Co2Pd (I4/mmm), Ni substituting for Pd, 20% Ni; GGA-PBE; near-Fermi-level density of states (DOS, window half-width ≈ 0.4 eV) 1.072 states/eV per atom; spin polarisation of the electronic states near the Fermi level -65.54 %; total magnetic moment per cell 19.14 μ_B; maximum local spin moment 1.763 μ_B
pyrite copper disulfide, neutral S_i center, cell size N_atoms = 24; GGA-PBE; near-Fermi-level density of states (DOS, window half-width ≈ 0.4 eV) 0.430 states/eV per atom
ZrWS3Se (#156); GFN1-xTB (tight binding) (remark: doubtful: it relaxed to a cell whose proportions differ from the given one's by over 8%); near-Fermi-level density of states (DOS, window half-width ≈ 0.4 eV) 0.270 states/eV per atom
Nb2CAl MAX phase (#194); GGA-PBEsol; near-Fermi-level density of states (DOS, window half-width ≈ 0.4 eV) 0.356 states/eV per atom